Simulation summary

GGA-PBEsol predicts that Sc4NiZnAlGa in R3m has a density of electronic states g(E) within roughly 0.2 eV on either side of the Fermi level of 0.628 states/eV per atom. PBEsol+DMFT predicts that Nb3VS8 in P-6m2, hexagonal has a largest long-lived d-shell local moment in the paramagnetic state of 0.574 μ_B, a largest instantaneous d-shell magnetic moment of 1.840 μ_B and a m*/m_band of 1.298.